rev-vdW-DF2 predicts that an adsorbed niobium cluster of 2 atoms on clean AlN(101̄0) (putative global minimum, unreacted with the surface) (remark: the same calculation in r2SCAN+rVV10 missed its lab check) has an energy per atom to break the cluster up completely into isolated adatoms on the surface of 0.69 eV, a dissociation energy for loss of one atom as an isolated adatom of 1.39 eV and an energy per metal atom referenced to the bulk phase of the metal of 2.47 eV.
DFT-PBEsol predicts that Mn_2 cluster adsorbed on Ir(111) (putative global minimum, unreacted with the surface) (remark: the same calculation in r2SCAN+rVV10 missed its lab check) has an energy per atom to break the cluster up completely into isolated adatoms on the surface of 0.01 eV, a dissociation energy for loss of one atom as an isolated adatom of 0.02 eV and a per-atom atomization energy of the supported cluster, to free atoms and the bare surface of 4.21 eV.
RPBE predicts that Mg_3 cluster adsorbed on Rh(111) (putative global minimum, unreacted with the surface) (remark: the same calculation in r2SCAN+rVV10 missed its lab check) has an energy per atom to break the cluster up completely into isolated adatoms on the surface of 0.01 eV, a dissociation energy for loss of one atom as an isolated adatom of 0.06 eV, an energy per metal atom referenced to the bulk phase of the metal of -0.76 eV and a per-atom atomization energy of the supported cluster, to free atoms and the bare surface of 2.09 eV.
r2SCAN+rVV10 gives Au_6/β-Si₃N₄(101̄0) with surface NH₂ and NH densities of 4.5 and 4.5 nm⁻², respectively (putative global minimum, unreacted with the surface) (remark: this method missed its lab check; may include a change of the surface itself) an energy per atom to break the cluster up completely into isolated adatoms on the surface of 1.39 eV and a dissociation energy for loss of one atom as an isolated adatom of 2.09 eV.
r2SCAN+rVV10 gives Ta_4 on single-layer MoSe₂ (putative global minimum, unreacted with the surface) (remark: this method missed its lab check; rests on an intact structure that is metastable against reacting with the surface) an energy per atom to break the cluster up completely into isolated adatoms on the surface of 2.50 eV, a dissociation energy for loss of one atom as an isolated adatom of 3.78 eV, an energy per metal atom referenced to the bulk phase of the metal of 3.30 eV, a per-atom atomization energy of the supported cluster, to free atoms and the bare surface of 5.00 eV and an E_frag (2 + 2 atoms, fragments adsorbed) of 6.02 eV.
rev-vdW-DF2 gives a cluster of 6 zinc atoms on hydroxylated monoclinic HfO₂(1̄11) with 2.3 terminal OH per nm² and 2.3 bridging OH per nm² (putative global minimum, unreacted with the surface) (remark: the same calculation in r2SCAN+rVV10 missed its lab check; a cluster changed between flat and heaped in this method; the flat form may be barely stable, or a saddle; the flat form isn't level) an energy per atom to break the cluster up completely into isolated adatoms on the surface of 0.10 eV, a dissociation energy for loss of one atom as an isolated adatom of 0.13 eV, an energy per metal atom referenced to the bulk phase of the metal of 0.72 eV, a per-atom atomization energy of the supported cluster, to free atoms and the bare surface of 0.38 eV, an E_frag (4 + 2 atoms, fragments adsorbed) of 0.29 eV and an E_frag (3 + 3 atoms, fragments adsorbed) of 0.57 eV.
RPBE predicts that a 2-atom In cluster on bare C54-TiSi2(001) (lowest form found, unreacted with the surface) (remark: the same calculation in r2SCAN+rVV10 missed its lab check; rests on an intact structure that is metastable against reacting with the surface; the thin slab distorts; the surface is metastable, as it has a lower form) has an energy per atom to break the cluster up completely into isolated adatoms on the surface of 0.19 eV, a dissociation energy for loss of one atom as an isolated adatom of 0.37 eV and a per-atom atomization energy of the supported cluster, to free atoms and the bare surface of 2.10 eV.
rev-vdW-DF2 predicts that a 3-atom Bi cluster on Si(111), with one CH3 on each top Si atom (lowest form found, unreacted with the surface) (remark: the same calculation in r2SCAN+rVV10 missed its lab check) has an energy per atom to break the cluster up completely into isolated adatoms on the surface of 1.70 eV, a dissociation energy for loss of one atom as an isolated adatom of 2.22 eV and a per-atom atomization energy of the supported cluster, to free atoms and the bare surface of 1.86 eV.
DFT-PBEsol predicts that a 2-atom Mg cluster on bare GaAs(110) (lowest form found, unreacted with the surface) (remark: the same calculation in r2SCAN+rVV10 missed its lab check) has an energy per atom to break the cluster up completely into isolated adatoms on the surface of -0.13 eV, a dissociation energy for loss of one atom as an isolated adatom of -0.27 eV, an energy per metal atom referenced to the bulk phase of the metal of 0.33 eV and a per-atom atomization energy of the supported cluster, to free atoms and the bare surface of 1.39 eV.
RPBE gives a 3-atom Nb cluster on bare β-Mo₂N(001) (putative global minimum, unreacted with the surface) (remark: the same calculation in r2SCAN+rVV10 missed its lab check; rests on an intact structure that is metastable against reacting with the surface) an energy per atom to break the cluster up completely into isolated adatoms on the surface of 0.55 eV, a dissociation energy for loss of one atom as an isolated adatom of 0.96 eV, an energy per metal atom referenced to the bulk phase of the metal of 1.23 eV and a per-atom atomization energy of the supported cluster, to free atoms and the bare surface of 5.15 eV.
r2SCAN+rVV10 predicts that W_2 on Ru(0001) with 1 ML of H in fcc hollows (lowest-energy configuration found, surface reaction allowed) (remark: this method missed its lab check; it reacts with the surface, and a lower structure may well be missing) has an energy per atom to break the cluster up completely into isolated adatoms on the surface of 0.71 eV.
DFT-PBEsol predicts that the clean Ta-terminated θ-TaN(0001) surface with an adsorbed Nb_6 cluster (putative global minimum, unreacted with the surface) (remark: the same calculation in r2SCAN+rVV10 missed its lab check; a larger cell may hold a lower, longer shape) has an energy per atom to break the cluster up completely into isolated adatoms on the surface of 0.75 eV, a dissociation energy for loss of one atom as an isolated adatom of 0.94 eV, an energy per metal atom referenced to the bulk phase of the metal of 0.35 eV, an E_frag (4 + 2 atoms, fragments adsorbed) of 0.56 eV and an E_frag (3 + 3 atoms, fragments adsorbed) of 0.88 eV.